{"compound": "orthorhombic LaSi", "space_group": "Cmcm", "method": "r2SCAN", "percent a-axis strain at 1% volumetric strain": 0.29, "Δb/b (%) per 1% ΔV/V": 0.50, "percentage change in lattice constant c for a volume change of 1%": 0.21}